First-principles data

## BaLaS2Cl (#129)
DFT-PBEsol results
volume: 28.0 Å³/atom

## W3Se4 (#148)
GFN1-xTB (tight binding) results
volume: 20.9 Å³/atom

## Ti3Te4 (C2/m), at 1.5 GPa
PET-OMat-S (machine-learned potential) results
volume: 23.8 Å³/atom

## Ni2CuIn2 (#164), -3% (0001) biaxial strain
MACE-MPA-0 (machine-learned potential) results
volume: 15.9 Å³/atom